DFT results

CaCu₂O₄ (I4₁/a, No. 88) ((001) in-plane biaxial strain of -3%) was studied in BLYP+D3 (remark: doubtful), where its hole mass (harmonic mean over directions) equals 3.709 m_e. rubidium magnesium fluoride (RbMgF₃) (Pm3̄m, No. 221) was studied in DFT-LDA (remark: doubtful), where its hole mass (harmonic mean over directions) equals 2.288 m_e. Within DFT (PBEsol), CdZnW₂O₈ (P2, No. 3) ((100) in-plane biaxial strain of +1.5%) (remark: doubtful) is found to have a hole mass (harmonic mean over directions) of 1.105 m_e. A nanosheet of ordered W₀.₅Mo₀.₅S₂ (uniaxial strain ε_yy = -2%, y in-plane and ⊥ shortest lattice vector) was studied in DFT (PBEsol), where its hole mass (harmonic mean over directions) equals 0.501 m_e, its energy relative to the unstrained cell equals 5.700 meV/atom and its uniaxial stress, positive in tension equals -3.039 N/m. ordered Zr₀.₈Hf₀.₂O₂ (R3̄m, No. 166) ((0001) in-plane biaxial strain of +2%) was studied in DFT (PBEsol), where its hole mass (harmonic mean over directions) equals 0.694 m_e, its energy relative to the unstrained cell equals 7.747 meV/atom and its mean in-plane stress, positive in tension equals 5.667 GPa. ScGaAl₂N₄ (Pm, No. 6) ((001) in-plane biaxial strain of +0.8%) was studied in DFT (PBE), where its hole mass (harmonic mean over directions) equals 3.549 m_e, its energy relative to the unstrained cell equals 1.335 meV/atom and its mean in-plane stress, positive in tension equals 2.348 GPa. barium orthoplumbate (Ba₂PbO₄) (Pbam, No. 55) (constrained to the Sr₂PbO₄ lattice) was studied in r2SCAN+D3(BJ), where its hole mass (harmonic mean over directions) equals 1.343 m_e. LaOH (Fddd, No. 70) (P = 3 GPa) was studied in optB88-vdW (remark: doubtful), where its hole mass (harmonic mean over directions) equals 1.111 m_e. Within DFT (PBE), ordered AlP₀.₈As₀.₂ (R3m, No. 160) is found to have a hole mass (harmonic mean over directions) of 0.365 m_e, a shear modulus (Hill average) of 45.47 GPa, a Young's modulus (Hill average) of 114.5 GPa, an elastic constant C11 of 148.5 GPa and an elastic constant C12 of 49.44 GPa. Within DFT (PBEsol), PZT 50/50 (Pb₂ZrTiO₆) (Amm2, No. 38) (+2% [100] uniaxial strain, lateral dimensions fixed) is found to have a hole mass (harmonic mean over directions) of 0.558 m_e, an energy relative to the unstrained cell of 3.594 meV/atom and a uniaxial stress, positive in tension of 4.345 GPa. Within DFT (r2SCAN), pyrochlore lanthanum dititanate ((001) in-plane biaxial strain of +2%) is found to have a hole mass (harmonic mean over directions) of 0.671 m_e, an energy relative to the unstrained cell of 9.614 meV/atom and a mean in-plane stress, positive in tension of 6.080 GPa. ferroelectric orthorhombic zirconia was studied in DFT (r2SCAN), where its hole mass (harmonic mean over directions) equals 1.937 m_e. Within DFT (r2SCAN), ordered Ga₀.₄Al₀.₆Sb (Imm2, No. 44) is found to have a hole mass (harmonic mean over directions) of 0.146 m_e. rubidium molybdate (Rb₂MoO₄) (Fd3̄m, No. 227) was studied in DFT-LDA, where its hole mass (harmonic mean over directions) equals 2.619 m_e. scandium niobate (ScNbO₄) (P4̄m2, No. 115) was studied in DFT (PBEsol), where its hole mass (harmonic mean over directions) equals 1.398 m_e. Within r2SCAN+rVV10, BaPb₂Sn₃O₉ (P4/mmm, No. 123) (under uniaxial strain of +4.5% in the [110] direction) (remark: doubtful) is found to have a hole mass (harmonic mean over directions) of 1.411 m_e.